Au<sub>6</sub>Mn<sub>2</sub>Pd<sub>3</sub> (C2/m) | PET-OMat-S (machine-learned potential) | shear modulus (Hill average): 39.17 GPa | Young's modulus (Hill average): 106.9 GPa | Poisson's ratio (Hill average): 0.365 | longitudinal speed of sound in a polycrystal: 3.542 km/s | transverse speed of sound in a polycrystal: 1.635 km/s | elastic Debye temperature: 215.0 K
TiPdP (Pnma), (001) surface, 10.9 Å film | GGA-PBEsol | calculated band gap: 0.0 eV
thortveitite (O<sub>7</sub>Sc<sub>2</sub>Si<sub>2</sub>), point defect Gd<sub>Sc</sub>, substitution level 1/8 | r²SCAN | net spin moment of the cell: 7 μB | largest spin moment on one atom: 6.752 μB
AgAu<sub>8</sub>Cu<sub>6</sub> (R-3) | PET-MAD-S 1.6 (machine-learned potential) | formation energy: 0.1 eV per atom